Computed values

zirconium nitride (ZrN) (space group Fm$\bar{3}$m, No. 225), at the lattice parameters of ZrC by PBEsol (remark: without LO-TO splitting) → top optical phonon 427 cm-1
NiHfGe (space group F$\bar{4}$3m, No. 216) by GW (G0W0 from PBEsol) → theoretical band gap 1.10 eV